First-principles data

GeO<sub>4</sub>Zr (space group P4/nbm), biaxially strained by -1% in the (001) plane
functional: r2SCAN+D3(BJ)
remark: doubtful
hole conductivity effective mass (directional harmonic mean): 2.063 m0

C<sub>6</sub>H<sub>2</sub>F<sub>4</sub> (space group P2<sub>1</sub>/c)
functional: DFT-LDA
remark: doubtful
hole conductivity effective mass (directional harmonic mean): 2.370 m0

BiBrCaSe<sub>2</sub> (space group C2/m), biaxially strained by +0.75% in the (001) plane
functional: GGA-PBEsol
hole conductivity effective mass (directional harmonic mean): 1.836 m0
strain energy per atom: 0.591 meV atom⁻¹
mean in-plane normal stress in the tension-positive convention: 0.471 GPa

Ba<sub>5</sub>Hf<sub>4</sub>O<sub>13</sub> (space group I4/mmm), ε_[001] = -2%, uniaxial
functional: r2SCAN meta-GGA
remark: doubtful
hole conductivity effective mass (directional harmonic mean): 1.459 m0

C4Cl6 (space group C2/m), at 6 GPa
functional: r2SCAN+D3(BJ)
hole conductivity effective mass (directional harmonic mean): 1.094 m0

CsZnAs3O6 (space group R3)
functional: GGA-PBEsol
remark: doubtful
hole conductivity effective mass (directional harmonic mean): 1.294 m0

GeP<sub>4</sub>SnSr<sub>2</sub> (space group I-4)
functional: GGA-PBEsol
hole conductivity effective mass (directional harmonic mean): 0.296 m0

CdZnSSe (space group R3m), +3.38% shear strain between [1-100] and [0001]
functional: r2SCAN meta-GGA
hole conductivity effective mass (directional harmonic mean): 0.375 m0
strain energy per atom: 1.456 meV atom⁻¹
shearing stress: 0.580 GPa

Al<sub>2</sub>Cd<sub>2</sub>F<sub>2</sub>GeO<sub>8</sub>Si (space group C2)
functional: rev-vdW-DF2+U
hole conductivity effective mass (directional harmonic mean): 3.550 m0

C<sub>15</sub>H<sub>10</sub>O<sub>2</sub> (space group P-1), at a pressure of 4.5 GPa
functional: r2SCAN+D3(BJ)
hole conductivity effective mass (directional harmonic mean): 1.295 m0

Cd<sub>3</sub>MgSTe<sub>3</sub> (space group R3m)
functional: DFT-LDA
hole conductivity effective mass (directional harmonic mean): 0.189 m0

Br<sub>6</sub>MgSbTl (space group P-31m)
functional: MS2
remark: doubtful
hole conductivity effective mass (directional harmonic mean): 1.565 m0

Cd<sub>2</sub>Mg<sub>6</sub>S<sub>5</sub>Te<sub>3</sub> (space group P3m1), biaxially strained by +0.5% in the (0001) plane
functional: r2SCAN meta-GGA
hole conductivity effective mass (directional harmonic mean): 0.385 m0
strain energy per atom: 0.311 meV atom⁻¹
mean in-plane normal stress in the tension-positive convention: 0.432 GPa

ordered Zr<sub>0.75</sub>Ti<sub>0.25</sub>O<sub>2</sub> (space group P-43m)
functional: DFT-LDA
hole conductivity effective mass (directional harmonic mean): 2.173 m0

Be<sub>3</sub>SeTe<sub>5</sub>Zn<sub>3</sub> (space group P3m1)
functional: DFT-LDA
hole conductivity effective mass (directional harmonic mean): 0.315 m0

Al<sub>3</sub>AsSe<sub>4</sub>Zn (space group P1)
functional: TASK
remark: doubtful
hole conductivity effective mass (directional harmonic mean): 0.540 m0

rocksaline MgN<sub>2</sub>W
functional: GGA-PBEsol
hole conductivity effective mass (directional harmonic mean): 0.365 m0
VRH shear modulus G: 207.3 GPa
Young's modulus E in the Hill approximation: 496.3 GPa
elastic stiffness coefficient c<sub>11</sub>: 608.8 GPa
elastic stiffness coefficient c<sub>12</sub>: 169.4 GPa

BaF<sub>2</sub>Li<sub>2</sub>S<sub>2</sub>Sr (space group P4mm)
functional: GGA-PBEsol
hole conductivity effective mass (directional harmonic mean): 0.966 m0

BaF<sub>6</sub>Pb (space group R-3)
functional: r2SCAN+D3(BJ)
remark: doubtful
hole conductivity effective mass (directional harmonic mean): 4.496 m0

BaI<sub>6</sub>SrTl<sub>2</sub> (space group R3), ε_[0001] = +4.5%, uniaxial
functional: r2SCAN meta-GGA
hole conductivity effective mass (directional harmonic mean): 0.888 m0
median photon energy of the optical transitions: 6.226 eV
strain energy per atom: 1.962 meV atom⁻¹
uniaxial stress (+ tensile, − compressive): 0.300 GPa

O<sub>7</sub>PbSr<sub>3</sub>Ti (space group I4mm)
functional: r2SCAN+rVV10
hole conductivity effective mass (directional harmonic mean): 0.570 m0

double perovskite Ba<sub>2</sub>O<sub>6</sub>SbY
functional: GGA-PBEsol
remark: doubtful
hole conductivity effective mass (directional harmonic mean): 1.256 m0

Ba2LaTaO6 (space group R-3), -0.5% biaxial strain in the (11-20) plane
functional: GGA-PBEsol
remark: doubtful: the cells may differ in a second way, such as a distortion that only some of them made, so their differences needn't come from the stated change
hole conductivity effective mass (directional harmonic mean): 1.469 m0
strain energy per atom: 0.084 meV atom⁻¹
mean in-plane normal stress in the tension-positive convention: -0.702 GPa

CN<sub>4</sub>Si<sub>2</sub> (space group Aea2), biaxially strained by -4.5% in the (010) plane
functional: GLLB-SC
remark: doubtful
hole conductivity effective mass (directional harmonic mean): 1.991 m0